Simulation summary

the reaction TaI5* + Si* → TaI4* + SiI* on Si-terminated TaSi2(10-12) precovered with 11.8 Si per nm², 1.53 nm² cell
functional: harmonic transition-state theory on r2SCAN+rVV10//rev-vdW-DF2
remark: the same calculation in rev-vdW-DF2 missed its lab check on clean surfaces' barriers; an adsorbed state may be short-lived; the surface itself rearranges; the barrier may be too high, as the path starts above the reactants' lowest state; may be too fast, as any rise to the separated fragments isn't counted
log10 of the forward rate coefficient in s⁻¹ per surface site at 200 °C, for unit coverages of the reactants: 1.2
log10 of the forward rate coefficient in s⁻¹ per surface site at 300 °C, for unit coverages of the reactants: 3.2
log10 of the forward rate coefficient in s⁻¹ per surface site at 400 °C, for unit coverages of the reactants: 4.6